Compound	Case	Method	Remark	¹⁷O C_Q [MHz]
InGaZnO$_4$ in a low-density amorphous state at 5.53 g/cm³	O atom (bonded to 2 In and 1 Zn at 1.88 to 2.13 Å), quenched structure 8, no defects	LAK on r²SCAN geometries	such values missed their lab check; a learned potential made the glass	4.66